DFT results

According to PBEsol on HSE06 geometries, a Sr–Cu defect pair (Sr(Hf)–Cu(i)) in m-HfO2 (charge state 0, total spin 1/2, approximate point group C1) has a net spin on all the Cu atoms of 0.50 electrons, a net spin on all the Hf atoms of 0.00 electrons, a net spin on all the O atoms of 0.50 electrons and a net spin on all the Sr atoms of 0.00 electrons.
According to r²SCAN on HSE06 geometries, a Zr–Cu defect pair (Zr(Si)–Cu(i)) in quartz (SiO2) (P3221, #154) (charge state 0, total spin 1/2, approximate point group C1) (remark: this charge is never the stable one) has a net spin on all the Cu atoms of 0.42 electrons, a net spin on all the O atoms of 0.36 electrons, a net spin on all the Si atoms of 0.01 electrons and a net spin on all the Zr atoms of 0.20 electrons.